| formula | symmetry | system | method | remark | result |
|---|---|---|---|---|---|
| LuInV<sub>2</sub>O<sub>8</sub> | #119 | - | B3LYP+SOC | doubtful: the cell and its end members may not have kept one structure | energy of mixing from LuVO4 and InVO4 in the I41/amd structure 8.414 meV/atom |
| ordered ZnS<sub>0.2</sub>Se<sub>0.8</sub> | #160 | +2.4% (11-20) biaxial strain | DFT (r2SCAN) | - | lowest optical phonon at the zone centre (negative if imaginary) 39.36 cm⁻¹ |